Computed values

Formula	Symmetry	Theory	C33 [GPa]	C44 [GPa]	Poisson's ratio (Voigt–Reuss–Hill average)	Longitudinal wave velocity of the polycrystalline aggregate [km s⁻¹]	S-wave velocity of the polycrystalline material [km s⁻¹]	Debye temperature from elastic wave velocities [K]
Nb4InZnC2	P-6m2	DFT-PBEsol	270.7	108.2	0.244	6.277	3.651	490.4